Calculations on a short-circuited Pt(001)/BaTiO3(001)/Pt(001) capacitor with a tetragonal P4mm film (9 cation planes thick, ending in TiO2, fcc Pt strained to fit the film, abrupt single-domain model, polarity named as it started) with r2SCAN+rVV10 (remark: not checked against measurements; the film is so thin that its interfaces distort its middle; the film lost most of its polarization as it relaxed) yield an out-of-plane strain in the film's middle (relative to the bulk at the same in-plane lattice) of -1.6 %. Calculations on a short-circuited Pt(001)/PbTiO3(001)/Pt(001) capacitor with a tetragonal P4mm film (16 cation planes thick, ending in TiO2 below and PbO above, fcc Pt strained to fit the film, abrupt single-domain model, polarized away from the top interface) with r2SCAN+rVV10 (remark: not checked against measurements) yield an out-of-plane strain in the film's middle (relative to the bulk at the same in-plane lattice) of -2.1 % and a mean out-of-plane polar cation-anion offset in the bulk of 0.41 Å.